Calculated properties

When Ti-doped monoclinic Hf₀.₅Zr₀.₅O₂ (P21/c) with 6.25% of cation sites substituted (in-plane lattice fixed to the polar phase's (001) plane at -2% biaxial strain, most stable orientation of this phase, one Hf₁₅Zr₁₅Ti₂O₆₄ special quasirandom structure) is calculated with r2SCAN+rVV10, the monoclinic angle is 97.9 degrees, the volume per cation site is 33.34 Å³ and the mean in-plane stress (positive if tensile) is -9.4 GPa.
We ran r2SCAN+rVV10 on O-deficient Ge-doped monoclinic ZrO₂ (P21/c), 3.12% of cations replaced by Ge and 1.56% of O sites vacant without charge compensation (no applied stress, one SQS realization with cell contents Zr₃₁GeO₆₃) and found that its monoclinic angle is 99.0 degrees and its volume per cation site is 35.11 Å³.
We ran r2SCAN+rVV10 on monoclinic P21/c HfO₂ with 6.25% Al substitution on the cation sublattice and, on the O sublattice, 1.56% charge-compensating plus 1.56% uncompensated vacancies (no applied stress, one SQS realization with cell contents Hf₃₀Al₂O₆₂) and found that its monoclinic angle is 99.2 degrees and its volume per cation site is 33.94 Å³.
We ran r2SCAN+rVV10 on monoclinic HfO₂ (P21/c) (in-plane cell vectors of the polar phase's (011) plane scaled by -3% biaxial strain, own orientation of lowest energy) and found that its monoclinic angle is 97.9 degrees, its volume per cation site is 34.64 Å³ and its mean in-plane stress (positive if tensile) is 1.3 GPa.
We ran r2SCAN+rVV10 on monoclinic P21/c Hf₀.₅Zr₀.₅O₂ with 6.25% Y substitution on the cation sublattice and, on the O sublattice, 1.56% charge-compensating plus 3.12% uncompensated vacancies (no applied stress, one SQS realization with cell contents Hf₁₅Zr₁₅Y₂O₆₁) (remark: an electronic state is unsure) and found that its monoclinic angle is 99.0 degrees and its volume per cation site is 34.96 Å³.
When m-phase ZrO₂ (P21/c) containing yttrium at 6.25% and niobium at 6.25% of all cations (in-plane lattice fixed to the polar phase's (001) plane at -2% biaxial strain, most stable orientation of this phase, one Zr₂₈Y₂Nb₂O₆₄ special quasirandom structure) is calculated with r2SCAN+rVV10, the monoclinic angle is 97.8 degrees, the volume per cation site is 34.12 Å³ and the mean in-plane stress (positive if tensile) is -9.4 GPa.
When monoclinic P21/c ZrO₂ with 3.12% Ca substitution on the cation sublattice and, on the O sublattice, 1.56% charge-compensating plus 1.56% uncompensated vacancies (no applied stress, one SQS realization with cell contents Zr₃₁CaO₆₂) is calculated with r2SCAN+rVV10, the monoclinic angle is 99.1 degrees and the volume per cation site is 35.15 Å³.
When vacancy-compensated Sr-doped Hf₀.₅Zr₀.₅O₂ (monoclinic, P21/c) with 3.12% Sr on cation sites and 1.56% vacancies on O sites (no applied stress, one SQS realization with cell contents Zr₁₆Hf₁₅SrO₆₃) is calculated with r2SCAN+rVV10, the monoclinic angle is 99.1 degrees and the volume per cation site is 34.91 Å³.
We ran r2SCAN+rVV10 on Si-doped monoclinic ZrO₂ (P21/c) with 6.25% of cation sites substituted (in-plane lattice fixed to the polar phase's (001) plane at +3% biaxial strain, most stable orientation of this phase, one Zr₃₀Si₂O₆₄ special quasirandom structure) and found that its monoclinic angle is 100.2 degrees, its volume per cation site is 35.78 Å³ and its mean in-plane stress (positive if tensile) is 5.5 GPa.
We ran r2SCAN+rVV10 on monoclinic (P21/c) Hf0.5Zr0.5O2 with Ge on 6.25% of the cation sites (clamped to the polar phase's (001) plane at -2% biaxial strain, in its own lowest orientation, one quasi-random Hf15Zr15Ge2O64 cell) and found that its monoclinic angle is 97.5 degrees, its volume per cation site is 33.67 Å³ and its mean in-plane stress (positive if tensile) is -6.5 GPa.
When vacancy-compensated Sr-doped HfO₂ (monoclinic, P21/c) with 3.12% Sr on cation sites and 1.56% vacancies on O sites (in-plane lattice fixed to the polar phase's (001) plane at -1% biaxial strain, most stable orientation of this phase, one Hf₃₁SrO₆₃ special quasirandom structure) is calculated with r2SCAN+rVV10, the monoclinic angle is 98.2 degrees, the volume per cation site is 33.84 Å³ and the mean in-plane stress (positive if tensile) is -5.2 GPa.